{"compound": "(110) VSbO5 surface", "space_group": "C2/c, no. 15", "method": "r2SCAN meta-GGA", "surface formation energy [J/m2]": 0.81}
{"compound": "BaLaPd4Si4", "space_group": "P4/mmm, no. 123", "method": "r2SCAN meta-GGA", "total magnetic moment per atom [μB per atom]": 0.00}
{"compound": "(001) Lu2HgSe2S2 surface", "space_group": "C2/m, no. 12", "method": "r2SCAN+rVV10", "surface formation energy [J/m2]": 0.12}
{"compound": "full-Heusler LiIrGa2", "method": "r2SCAN+rVV10", "bulk modulus K [GPa]": 147}
{"compound": "Zr2WRe3", "space_group": "R-3m", "method": "r2SCAN meta-GGA", "crystallographic density D_x [g/cm^3]": 14.50, "energy above the convex hull of competing phases [meV atom⁻¹]": 16, "energy of cohesion [eV per atom]": 7.33, "DOS(E_F) [per eV per atom]": 0.84}
{"compound": "Hf2Pt2SnGe", "space_group": "I-42d", "system": "(100) surface", "method": "r2SCAN+rVV10", "surface formation energy [J/m2]": 2.28}
{"compound": "Cu7Se4", "space_group": "C2/m, no. 12", "method": "r2SCAN meta-GGA", "total magnetic moment per atom [μB per atom]": 0.00}
{"compound": "ThTeSe", "space_group": "Pnma, no. 62", "method": "r2SCAN+rVV10", "V/N [Å^3/atom]": 28.0}